Simulation summary

formula & method & binding energy [meV/Å²] & spacing [Å] & interface dipole [eV] \\
\hline
MoSTe/PdS$_{2}$ heterobilayer & r²SCAN+rVV10 & 16.9 & 3.49 & -0.0726 \\
ZrSeS on Mo0.5W0.5S2 & r²SCAN+rVV10 & 15.8 & 3.32 & 0.0591 \\
SbI$_{3}$/HfS$_{2}$ heterobilayer & r²SCAN+rVV10 & 11.2 & 3.54 & -0.0803 \\
BiOCl on GaS & r²SCAN+rVV10 & 12.0 & 3.32 & -0.0226 \\
MoSTe/SbI$_{3}$ heterobilayer & r²SCAN+rVV10 & 12.9 & 3.87 & -0.0116 \\
MoTe2 on Mo0.25W0.75Se2 & r²SCAN+rVV10 & 17.2 & 3.73 & -0.0298 \\
BiOCl/phosphorene heterobilayer & r²SCAN+rVV10 & 13.8 & 3.39 & -0.0708 \\
ZrSeS on WSSe & r²SCAN+rVV10 & 15.6 & 3.48 & 0.0888 \\